crystal; case; theory; remark; initial-state O 1s core-level shift (CLS) from the mean O binding energy in the defect-free film [eV]; defect-induced initial-state shift in the O 1s binding energy of the same atom [eV]
a-InGaZnO4 at a low density of 4.75 g/cm³; "O atom (neighbours Zn at 1.87 Å (which has 4 O), In at 2.04 Å (5 O), In at 2.10 Å (4 O); 2.84 Å from the defect) at interstitial H (charge -1; as H on metal; nearest metals In at 1.7 Å, Ga at 2.8 Å, Ga at 3.5 Å and Zn at 3.7 Å)"; DFT (r2SCAN); "not checked against measurements; a learned potential made the glass; usually not the lowest form at this charge; without the cell's charged background, about 0.2 eV higher per unit of positive charge; with the core hole its sign may differ"; -0.92; -1.15
amorphous 3:1:2 indium-gallium-zinc oxide; "O atom (bonded to 1 In and 3 Zn; 3.35 Å from the defect) at an O vacancy holding one H (charge +1; as H on metal; the missing O was bonded to 2 In and 2 Zn; nearest metals Zn at 1.9 Å, In at 2.1 Å, In at 2.9 Å, Zn at 3.1 Å and Ga at 3.1 Å)"; DFT (r2SCAN); "not checked against measurements; a learned potential made the glass; without the cell's charged background, about 0.2 eV higher per unit of positive charge; with the core hole its sign may differ"; 0.14; 0.00
amorphous In-Ga-O with In:Ga = 1:1; "O atom (bonded to 3 In and 1 Ga; to 2 In and 1 Ga without the defect; 3.31 Å from the defect) at an O vacancy (charge 0; the missing O was bonded to 2 In and 1 Ga; nearest metals Ga at 1.5 Å, In at 1.7 Å, In at 2.7 Å, Ga at 3.1 Å and Ga at 3.2 Å)"; DFT (r2SCAN); "not checked against measurements; a learned potential made the glass; with the core hole its sign may differ"; 0.27; 0.26
amorphous In-Zn-O with In:Zn = 1:5; "O atom (bonded to 1 In and 2 Zn; 3.67 Å from the defect) at interstitial H (charge -1; as a hydroxyl; nearest metals Zn at 2.4 Å, Zn at 2.5 Å, In at 2.6 Å, Zn at 2.7 Å and In at 2.9 Å)"; DFT (r2SCAN); "not checked against measurements; a learned potential made the glass; it may ionize in a larger cell; metals trap two of the electrons, and in HSE06 such forms are almost never as stable as charge +1; without the cell's charged background, about 0.2 eV higher per unit of positive charge; with the core hole its sign may differ"; -0.31; -0.03